## quartz (silicon dioxide) (P3221), Ga–N complex (Ga_Si–N_O)
HSE06 results
remark: the host may rearrange around Ga_Si–N_O(+3); Ga_Si–N_O(+3) may not be converged
pair binding energy (> 0 is attractive) for Ga_Si^{+} + N_O^{+} + h⁺ → (Ga_Si–N_O)^{3+}: 4.03 eV

## InGaZnO4 (IGZO) (P2/m), Al–Sn complex (Al_Ga–Sn_In), an ordered alloy
r2SCAN results
pair binding energy (> 0 is attractive) for Al_Ga^{0} + Sn_In^{+} → (Al_Ga–Sn_In)^{+}: 0.01 eV

## diamond (carbon), Al–B complex (Al_C–B_C)
HSE06 results
pair binding energy (> 0 is attractive) for p-type limit, EF = Ev: 2.32 eV
pair binding energy (> 0 is attractive) for EF = Ev + Eg/2: -1.64 eV
pair binding energy (> 0 is attractive) for n-type limit, EF = Ec: -3.09 eV
pair binding energy (> 0 is attractive) for neutral pair from neutral constituents: 2.36 eV

## monoclinic ZrO2 (P21/c), C on O's site next to Sr on Zr's site
HSE06 results
remark: the host may rearrange around Sr_Zr(0)
pair binding energy (> 0 is attractive) for neutral pair from neutral constituents: 4.75 eV